DFT results

| crystal | symmetry | theory | result |
|---|---|---|---|
| SrTeO3 | R3m | GW (G0W0 from r2SCAN) | calculated band gap Eg 3.02 eV |
| orthorhombic B₁₄Ta₃Zr₂ | Amm2 | DFT-r2SCAN | ΔEf -0.62 eV/atom |
| trigonal CoHg₂Pt₃Se₆ | P3̄m1 | DFT-r2SCAN | density 10.17 g/cm³; energy relative to competing phases 23 meV atom⁻¹; energy of cohesion 3.53 eV/atom; electronic DOS g(EF) 0.29 per eV per atom |
| monoclinic Ac₂MgSb₄ | Pm | r2SCAN+rVV10 | total magnetic moment per atom 0.00 Bohr magnetons per atom |